Computed values

Crystal, Symmetry, Functional, Result
CuHf2As3 (copper hafnium arsenide), P-4m2, PET-OMat-S (machine-learned potential), lowest zone-centre optic mode frequency (negative when imaginary) 51.42 cm^-1
HfTiAu2 intermetallic, P4mm, PBEsol, lowest zone-centre optic mode frequency (negative when imaginary) 100.1 cm^-1; ab-plane electron-phonon resistivity at 300 K 14.36 micro-ohm cm; phonon-limited resistivity along the c axis at 300 K 25.59 micro-ohm cm; electron-phonon mass enhancement parameter λ 0.235; electronic mean free path at T = 300 K 8.913 nm